Computed values

PBEsol at r2SCAN's lattice gives a lanthanum dopant on a zirconium site paired with the hydrogen interstitial in ordered Hf0.5Zr0.5O2 (space group Pc) (polar orthorhombic phase, Hf and Zr in alternate (001) planes, charge -2, C1 symmetry) a defect bond length d_H-Hf from a single-k-point calculation in the 96-site supercell of 2.057 angstrom.